First-principles data

Task: estimate the DFT-PBEsol result for Ca3MgPBiI2 (Pm).
Answer: lowest zone-centre optic mode frequency (negative when imaginary) 48.14 1/cm

Task: estimate the DFT-PBEsol result for CsRbSc2O4 (cesium rubidium scandium oxide) (P-6m2).
Answer: lowest zone-centre optic mode frequency (negative when imaginary) 56.41 1/cm, one-third of the trace of the high-frequency dielectric tensor 4.402, isotropically averaged refractive index n(λ → ∞) 2.098 and refractive index difference n_e − n_o -0.115

Q: What does DFT-r2SCAN give for LiCa2PSe (P4/mmm) (-3% biaxial strain in the (001) plane)?
A: The lowest zone-centre optic mode frequency (negative when imaginary) is -77.12 1/cm, the one-third of the trace of the high-frequency dielectric tensor is 6.106 and the isotropically averaged refractive index n(λ → ∞) is 2.471.

Q: What does DFT-r2SCAN give for MgPb4Se5 (C2/m)?
A: The lowest zone-centre optic mode frequency (negative when imaginary) is 39.16 1/cm.

Task: estimate the r2SCAN+D3(BJ)-ATM result for NaCuSe (sodium copper selenide) (Cmcm) (P = 6 GPa).
Answer: lowest zone-centre optic mode frequency (negative when imaginary) 50.66 1/cm, one-third of the trace of the high-frequency dielectric tensor 6.750 and isotropically averaged refractive index n(λ → ∞) 2.598

Q: What does DFT-PBEsol give for MnRhPtAl (F-43m)?
A: The lowest zone-centre optic mode frequency (negative when imaginary) is 146.0 1/cm.

Q: What does DFT-PBEsol give for MgScIrGe (magnesium scandium iridium germanide) (F-43m)?
A: The lowest zone-centre optic mode frequency (negative when imaginary) is 122.6 1/cm.

Q: What does DFT-HSE06 give for wurtzite cadmium telluride?
A: The lowest zone-centre optic mode frequency (negative when imaginary) is 30.31 1/cm.

Q: What does PET-OMat-S (machine-learned potential) give for the La-Au-Sn compound LaAuSn (P63mc) (+1% isotropic strain within the (0001) plane)?
A: The lowest zone-centre optic mode frequency (negative when imaginary) is 51.03 1/cm.

Task: estimate the DFT-PBEsol result for InGa2Al (P4/mmm).
Answer: lowest zone-centre optic mode frequency (negative when imaginary) 41.15 1/cm

Q: What does rVV10 give for Ga2AlInTeSe3 (Cm)?
A: The lowest zone-centre optic mode frequency (negative when imaginary) is 44.27 1/cm.

Q: What does DFT-PBEsol give for Hf2ZrTi3N6 (hafnium zirconium titanium nitride) (C2/m) (P = 3 GPa)?
A: The lowest zone-centre optic mode frequency (negative when imaginary) is 105.5 1/cm.

Q: What does DFT-r2SCAN give for BeAg2SnS4 (beryllium silver tin sulfide) (I-4)?
A: The lowest zone-centre optic mode frequency (negative when imaginary) is 36.05 1/cm, the one-third of the trace of the high-frequency dielectric tensor is 6.662 and the isotropically averaged refractive index n(λ → ∞) is 2.581.

Q: What does DFT-r2SCAN give for HfZr2N (hafnium zirconium nitride) (C2) (under uniaxial strain of +1% in the [100] direction)?
A: The lowest zone-centre optic mode frequency (negative when imaginary) is 92.23 1/cm.

Task: estimate the DFT-PBEsol result for the Nb-Ru-Mo compound Nb2RuMo (C2/m).
Answer: lowest zone-centre optic mode frequency (negative when imaginary) 90.05 1/cm, total EPC strength λ 0.447 and electron mean free path at 300 K 7.720 nm

Task: estimate the r2SCAN+D3(BJ) result for Bi4SSe3Te2 (R3m).
Answer: lowest zone-centre optic mode frequency (negative when imaginary) 15.97 1/cm

Q: What does PET-OMat-S (machine-learned potential) give for AuMg5 (P-62m)?
A: The lowest zone-centre optic mode frequency (negative when imaginary) is 74.90 1/cm.

Task: estimate the HISS result for the W-Rh-Cu compound WRh2Cu (I4/mmm).
Answer: lowest zone-centre optic mode frequency (negative when imaginary) 139.9 1/cm

Task: estimate the DFT-HSE06 result for ZnMg4S4Te (I-4).
Answer: lowest zone-centre optic mode frequency (negative when imaginary) 90.48 1/cm

Q: What does PET-MAD-S 1.6 (machine-learned potential) give for VNbP2 (Pmc21)?
A: The lowest zone-centre optic mode frequency (negative when imaginary) is 153.9 1/cm.

Task: estimate the HSE06+D3 result for vanadium pentafluoride (P4/n) (P = 3 GPa).
Answer: lowest zone-centre optic mode frequency (negative when imaginary) 86.52 1/cm

Q: What does DFT (LDA) give for SnAgGe (F-43m)?
A: The lowest zone-centre optic mode frequency (negative when imaginary) is 100.4 1/cm.

Q: What does SG4 give for K3F2Br (Immm) (under uniaxial strain of +4.5% in the [100] direction, other dimensions fixed)?
A: The lowest zone-centre optic mode frequency (negative when imaginary) is 41.25 1/cm, the one-third of the trace of the high-frequency dielectric tensor is 2.176 and the isotropically averaged refractive index n(λ → ∞) is 1.475.

Task: estimate the SOGGA result for Hg2GeSiAs4 (I-4) (under uniaxial strain of -2% in the [001] direction).
Answer: lowest zone-centre optic mode frequency (negative when imaginary) 20.35 1/cm

Task: estimate the SevenNet-l3i5 (machine-learned potential) result for Sn5Se7 (tin selenide) (C2/m).
Answer: lowest zone-centre optic mode frequency (negative when imaginary) -43.89 1/cm

Task: estimate the SevenNet-l3i5 (machine-learned potential) result for Hf3MnP4 (P3m1).
Answer: lowest zone-centre optic mode frequency (negative when imaginary) 75.43 1/cm

Task: estimate the HISS result for MgAgNaSiTe4 (I-4).
Answer: lowest zone-centre optic mode frequency (negative when imaginary) 30.12 1/cm

Q: What does DFT-HSE06 give for MgHg2S3 (magnesium mercury sulfide) (Cc) (under uniaxial strain of +3.6% in the [010] direction)?
A: The lowest zone-centre optic mode frequency (negative when imaginary) is 27.15 1/cm.

Q: What does DFT-r2SCAN give for K3In2Br5 (potassium indium bromide) (I4/mmm) ([110], [001] shear strain component = +1.12%)?
A: The lowest zone-centre optic mode frequency (negative when imaginary) is 12.00 1/cm.

Task: estimate the DFT-PBEsol result for iron diboride (P6/mmm).
Answer: lowest zone-centre optic mode frequency (negative when imaginary) 300.2 1/cm

Q: What does r2SCAN+D3(BJ) give for SnTaS3Se (P3m1)?
A: The lowest zone-centre optic mode frequency (negative when imaginary) is -67.77 1/cm.

Task: estimate the PET-MAD-S 1.6 (machine-learned potential) result for CuPb2As3 (copper lead arsenide) (Cc) (+3% isotropic strain within the (010) plane).
Answer: lowest zone-centre optic mode frequency (negative when imaginary) 39.00 1/cm